Simulation summary

With r2SCAN, we obtain for AgKGeF6 (No. 149) a cell volume per atom of 16.7 A^3/atom. Calculations on MnLiAs2O7 (No. 1) with r2SCAN+U yield a cell volume per atom of 11.6 A^3/atom. Calculations on CaSO4 (P6422) with r2SCAN yield a stiffness coefficient c11 of 110 GPa, a stiffness coefficient c12 of 38.5 GPa, a stiffness coefficient c13 of 37.9 GPa, a stiffness coefficient c33 of 152 GPa and a stiffness coefficient c44 of 33.9 GPa. With r2SCAN, we obtain for Ta2Ir2AlSb (I-42d) an average Bader volume of Ta of 15.1 Å^3, an average Bader volume of Ir of 27.8 Å^3, an average Bader volume of Al of 6.8 Å^3 and an average Bader volume of Sb of 21.2 Å^3. With r2SCAN, we obtain for RuNbLaGe2 (No. 119) a ħω_p of 2.88 eV, a √⟨v_F²⟩ of 3.04 ×10⁵ m/s, a product of resistivity and mean free path of 19.6 ×10⁻¹⁶ Ω m², a minimum plasma frequency of 2.75 eV, a maximum plasma frequency of 2.95 eV and an electrical resistivity times electron mean free path (ρ·λ) for transport along the best axis of 19.0 ×10⁻¹⁶ Ω m². With r2SCAN, we obtain for OsAcCaO6 (No. 149) a number of 6d electrons per actinium atom in filled states of 1.0, a centre of gravity of the occupied Ac 6d states with respect to the Fermi energy of -3.99 eV, a number of 5f electrons per actinium atom in filled states of 0.4, a centre of gravity of the occupied Ac 5f states with respect to the Fermi energy of -3.45 eV, a number of 5d electrons per osmium atom in filled states of 4.8 and a centre of gravity of the occupied Os 5d states with respect to the Fermi energy of -6.42 eV. With r2SCAN, we obtain for RhCoTiSi (No. 216) a nearest-neighbour bond length d(Co–Si) of 2.56 Å, a nearest-neighbour bond length d(Ti–Co) of 2.56 Å and a nearest-neighbour bond length d(Ti–Rh) of 2.56 Å. Calculations on Zn10MgLa (No. 47) with r2SCAN yield a stiffness coefficient c11 of 170 GPa, a stiffness coefficient c12 of 56.9 GPa, a stiffness coefficient c13 of 25.8 GPa, a stiffness coefficient c22 of 132 GPa, a stiffness coefficient c23 of 47.3 GPa and a stiffness coefficient c33 of 148 GPa. Calculations on EuCoSiN (P4/nmm) with r2SCAN yield a number of 5d electrons per europium atom in filled states of 1.4, a centre of gravity of the occupied Eu 5d states with respect to the Fermi energy of -3.37 eV, a number of 4f electrons per europium atom in filled states of 6.6, a centre of gravity of the occupied Eu 4f states with respect to the Fermi energy of -0.44 eV, a number of 3d electrons per cobalt atom in filled states of 8.0 and a centre of gravity of the occupied Co 3d states with respect to the Fermi energy of -1.88 eV. With HSE06, we obtain for V2In2O7 (No. 227) a theoretical band gap of 1.98 eV. With r2SCAN shifted to the HSE06 gap, we obtain for CeCaF6 (No. 225) a static index of refraction (electronic only) of 1.41, a high-frequency dielectric constant of 1.98, an index of refraction at 589 nm of 1.42, an Abbe number of 44, a threshold energy for direct absorption of 1 per micrometer of 5.74 eV and a theoretical onset energy in excess of the band gap E_g of 0.20 eV. With r2SCAN, we obtain for Al10Rh2Y (No. 63) a lightness in the CIE L*a*b* color space of 83, an a* coordinate in CIELAB color space of 0.00, a b* of 2 and a CIELAB chroma of 2. With r2SCAN, we obtain for Os3W (No. 194) an unscreened plasma energy of the conduction electrons of 6.22 eV, a minimum unscreened plasma energy over polarizations of 4.81 eV, an α_s (opaque sample) of 38 %, a T_vis of a 10 nm film of 20 %, a spectral width of the hyperbolic regime of 0.00 eV and an absorptive part ε_2 of the interband dielectric function averaged from 800 to 2500 nm of 39. With HSE06, we obtain for EuSr4Cl10 (No. 139) a theoretical direct band gap of 3.92 eV. With r2SCAN+rVV10 shifted to the HSE06 gap, we obtain for Nb3K2Cl9 (No. 12) a static index of refraction (electronic only) of 2.41, a high-frequency dielectric constant of 5.79, an index of refraction at 589 nm of 1.97, a zero-frequency electronic birefringence Δn(0) of 0.015, a birefringence Δn at 589 nm of 0.156 and a threshold energy for direct absorption of 1 per micrometer of 1.56 eV. With r2SCAN, we obtain for Pt6Sr2GeP (No. 59) a real permittivity ε′ at 633 nm of 0.77 and an ε_2 at 633 nm of 15.